Simulation summary

compound & space group & case & theory & remark & result \\
\hline
thiospinel NiCo$_2$S$_4$ & - & neutral V$_\text{Co}$ defect, μ_Co at the Co-rich limit & r2SCAN & ends as Ni on Co's site beside a vacancy of Ni & formation energy E$_f$ 1.82 eV \\
Ag$_2$Au$_3$Sn$_2$ & No. 2 & - & r2SCAN & - & electric field gradient V$_{zz}$ at Ag -3.79 ×10²¹ V/m² \\
Ti$_4$MnCo$_5$ & No. 123 & - & r²SCAN+SOC & - & Mn orbital moment for magnetization along the c axis 0.010 Bohr magnetons; orbital moment μ$_L$ of Mn for spins parallel to the a axis 0.013 Bohr magnetons \\
RbMnAcBr$_6$ & No. 163 & - & r²SCAN+SOC & - & Mn orbital moment for magnetization along the c axis 0.012 Bohr magnetons; m$_{orb}$(Mn) for M ∥ [1 $\bar{1}$ 0] 0.012 Bohr magnetons \\
1T-VSeS & P3m1 & - & r²SCAN+SOC & - & Se orbital moment for magnetization along the c axis 0.005 Bohr magnetons; orbital moment μ$_L$ of Se for spins parallel to the a axis 0.011 Bohr magnetons \\
Co$_2$ZnAl & No. 123 & - & r²SCAN+SOC & - & Co orbital moment for magnetization along the c axis 0.049 Bohr magnetons; orbital moment μ$_L$ of Co for spins parallel to the a axis 0.044 Bohr magnetons \\
NiPt$_3$ & No. 59 & - & r²SCAN+SOC & - & magnetocrystalline anisotropy constant 5.21 MJ/m³; MAE 1.9 meV per magnetic atom; anisotropy field 35 T; magnetic hardness parameter κ 6.80; upper limit of the energy product 28 kJ/m³ \\
BaMgO$_2$ & No. 63 & V$_\text{Mg}$ defect & HSE06 & - & trap level E$_t$ − E$_v$ (3+/2+) 0.09 eV \\
SrMgAu$_2$Zn & No. 119 & - & r2SCAN & - & electric field gradient V$_{zz}$ at Au -16.5 ×10²¹ V/m²; η$_Q$(Au) 0.63; Au NQCC (absolute value) 218 MHz; highest NQR transition frequency for Au 116 MHz \\
Zr$_2$V$_2$C$_3$ & No. 12 & neutral Vac$_\text{Zr}$ defect, μ_Zr at the Zr-rich limit & r2SCAN & ends as V on Zr's site, 4.4 Å from a vacancy of V & Δμ$_{tot}$ 0.0 Bohr magnetons \\
Cu5Sn2S7 & C2 & neutral Sn vacancy, Sn-rich & r2SCAN & ends as Cu on Sn's site beside a vacancy of Cu & Δμ$_{tot}$ 0.0 Bohr magnetons \\
2H-Ge$_{0.5}$Si$_{0.5}$ & - & - & r2SCAN & signs depend on the cell's orientation & Pockels tensor component r$_{33}$ -0.07 pm/V; Pockels tensor component r$_{13}$ -0.05 pm/V; Pockels tensor component r$_{51}$ -0.04 pm/V \\
Bi$_4$V$_2$O$_{11}$ & No. 2 & vanadium antisite on the Bi site, 2i site at (0.26, 0.09, 0.35), under the growth conditions most favorable for the defect & r²SCAN with HSE06 band edges & further charges may be stable & defect formation energy E^f for a mid-gap Fermi level 0.37 eV \\
Cu2CdSnTe2Se2 & Fmm2 & - & GW (G₀W₀@HSE06) & - & calculated E$_g$^dir 0.69 eV \\
La3RuI3 & P21/m & electrons & r²SCAN+SOC & The undoped crystal's own electrons and holes change the coefficient by 10 μV/K or more up to 10²⁰ per cm³ at 300 K, up to 10²¹ at 600 K and up to 10²¹ at 900 K, and the second set's often at heavier doping and lower temperature too. Those values, of which some even have their sign reversed, hang on the overlap, and on giving electrons and holes the same relaxation time. r2SCAN can close a real gap & maximum S²σ/τ at 900 K 2.5 ×10¹⁰ W/(m K² s) \\
ScWN3 & R3c & Eu on Sc's site & r²SCAN with HSE06 band edges & - & no-phonon line energy for hole trapping by the defect in charge state -1 1.78 eV; Franck–Condon shift for hole capture at charge -1 0.20 eV; mean phonon energy ħω for hole capture at q = -1 69 meV; PL band maximum ħω_max for radiative capture of a VBM hole in charge state -1 1.58 eV; 300 K emission peak width (FWHM) for capture of a VBM hole by the -1 charge state 0.30 eV \\
TaVO5 & P21/c & O vacancy, site 4e at 0.01 0.52 0.26 & DD-RSH-CAM & further charges may be stable & trap level E$_t$ − E$_v$ (2+/+) 3.19 eV; trap depth E$_c$ − E$_t$ (2+/+) 1.94 eV \\
CsFeMo2O8 & P-3 & at 300 K & r²SCAN+U & - & a-axis κ$_{ph}$ within one 100 nm crystallite 1.6 W m-1 K-1; phonon thermal conductivity in the b direction inside one 100 nm grain 1.6 W m-1 K-1; lattice thermal conductivity along the c axis within a single 100 nm grain 0.49 W m-1 K-1 \\
CaNi$_2$H$_6$ & No. 191 & - & r2SCAN & - & first (lowest) plasmon energy 1.56 eV; onset of interband transitions 0.47 eV; spectral width of the transmission window above the plasmon 0.29 eV \\
Cs$_2$AgVS$_4$ & No. 70 & - & r²SCAN+rVV10 and r²SCAN & - & h⁺ polaron eff. mass 4.5 m_e \\
orthorhombic HoCoO$_3$ & - & at the r2SCAN+U geometry & G₀W₀@r²SCAN & 4f levels left out & calculated E$_g$^dir 1.78 eV \\
Hf$_3$Zr$_3$CrBi$_2$ & No. 189 & - & r2SCAN & - & Curie temperature (Tc) 154 K; T$_{MFA}$ 295 K; Curie–Weiss temperature 295 K; magnon band width 141 meV \\
K$_3$Sc$_2$NpSe$_6$ & No. 12 & - & r²SCAN+rVV10 & - & electric field gradient V$_{zz}$ at Sc 0.178 ×10²¹ V/m²; η$_Q$(Sc) 0.47; Sc NQCC (absolute value) 0.949 MHz; highest NQR transition frequency for Sc 0.199 MHz \\
Mo$_2$FePt & No. 123 & - & r2SCAN & - & Néel temperature 170 K; T$_{MFA}$ 287 K; Curie–Weiss temperature -679 K; magnon band width 113 meV \\